First-principles data

| crystal | system | theory | remark | reverse barrier [eV] |
|---|---|---|---|---|
| bare β-Ga2O3(010) | ligand transfer O* + NbF5 → O-NbF4* + F*, which hands F to a top Ga atom (originally bonded to 3 O), 1.37 nm² cell | RPBE//r²SCAN+rVV10 | not checked against measurements; a higher saddle may lie on the way; includes a rearrangement of the surface; the saddle may be that of another motion; the surface is metastable, as it has a lower form | 1.23 |